N2H4 on acac-precovered Ru(0001) (2.5 acac/nm²), 1.59 nm² cell, acac: acetylacetonate by r2SCAN+rVV10//rev-vdW-DF2 (remark: the same calculation in rev-vdW-DF2 missed its lab check on clean surfaces; the clean surface's cell may differ in width) -> change in adsorbate binding energy from the clean surface (positive = weakened, negative = strengthened) -0.48 eV
NH2 on Mo(110) with preadsorbed ethylbenzene (1.1 molecules/nm²), 1.75 nm² cell, PhEt: ethylbenzene by rev-vdW-DF2 (remark: this method missed its lab check on clean surfaces; the clean surface's cell may differ in width) -> change in adsorbate binding energy from the clean surface (positive = weakened, negative = strengthened) 0.05 eV
adsorbed H2 on Rh(211) (cyclopentadienyl precoverage 2.2 nm⁻²), simulation cell of 1.78 nm² in the surface plane by r2SCAN+rVV10//rev-vdW-DF2 (remark: the same calculation in rev-vdW-DF2 missed its lab check on clean surfaces; the layer rearranges into a higher form than its reference, and a lower one may exist; it may split as it lands; the slab's lower magnetic state isn't used; the clean surface's cell may differ in width) -> change in adsorbate binding energy from the clean surface (positive = weakened, negative = strengthened) 0.44 eV